Calculated properties

We ran r²SCAN on a Zn atom (bonded to 4 O; to 5 O without the defect; 2.09 Å from the defect) at an O vacancy (charge 0; the missing O was bonded to 3 In and 1 Zn; nearest metals In at 2.1 Å, Zn at 2.1 Å, In at 2.1 Å, In at 2.4 Å and In at 3.8 Å) in non-crystalline In-Zn oxide of metal composition In:Zn = 5:1 (remark: such values missed their lab check; a learned potential made the glass; it may ionize in a larger cell) and found that its ⁶⁷Zn C_Q is 12.9 MHz and its ηQ is 0.41. When a Zn atom (bonded to 4 O at 1.93 to 2.08 Å) in non-crystalline In-Zn oxide of metal composition In:Zn = 2:1 (pristine, quenched model 5) is calculated with LAK on r2SCAN geometries (remark: such values missed their lab check; a learned potential made the glass), the ⁶⁷Zn C_Q is 20.7 MHz. We ran r²SCAN on a Zn atom (neighbours O at 1.93, 1.96, 2.08 and 2.14 Å; nearest metal In at 3.08 Å; 1.91 Å from the defect) at an O vacancy (charge +2; the missing O was bonded to 1 In, 1 Ga and 2 Zn; nearest metals Zn at 1.9 Å, Ga at 2.2 Å, In at 2.6 Å, Zn at 2.7 Å and Zn at 3.0 Å) in low-density amorphous InGaZnO4 (4.75 g/cm³) (remark: such values missed their lab check; a learned potential made the glass; includes a lasting rearrangement of the glass) and found that its ⁶⁷Zn C_Q is -25.3 MHz and its ηQ is 0.41. We ran r²SCAN on a Zn atom (bonded to 4 O; 3.20 Å from the defect) at interstitial H (charge +1; as a hydroxyl; nearest metals Zn at 2.4 Å, Ga at 2.6 Å, Zn at 2.6 Å, Zn at 2.7 Å and In at 2.8 Å) in amorphous In-Ga-Zn oxide (In:Ga:Zn = 5:1:6) (remark: such values missed their lab check; a learned potential made the glass) and found that its ⁶⁷Zn C_Q is 12.5 MHz and its ηQ is 0.83.